Simulation summary

r²SCAN gives the (11-20) surface plane of trigonal Ca9In3O2 (P-3m1, trigonal) a surface energy per unit area of 0.7 J/m^2.